Simulation summary

With r²SCAN, we obtain for AgTaO3 (Pmmm, #47) a volumetric mass density of 6.98 g/cm³ and an E_coh per atom of 6.00 eV/atom. Experimentally, AgTaO3 (perovskite type) has a density of 9.244 g/cm³ (X-ray cell volume).

Calculations on TeCl6 (R-3, #148) with rev-vdW-DF2 yield a net magnetization of 0.00 μ_B/atom.

With r2SCAN+rVV10, we obtain for Cs2CaSnCl6 (Fm-3m, #225) a mean atomic volume of 32.5 Å^3/atom.

Calculations on Hg2WO4 (C2/c, #15) with r2SCAN+rVV10 yield a mh* along the heaviest direction of 4.19 m₀, an energy separation to the next band at the valence band maximum of 0.90 eV, a minimum energy separation to the next conduction band for states near the CBM of 0.39 eV, a smallest separation ΔE_min to the next band for near-edge hole states of 0.70 eV, a splitting between the spin-up and spin-down conduction band minima of 0.00 eV and an absolute VBM offset between spin channels of 0.00 eV.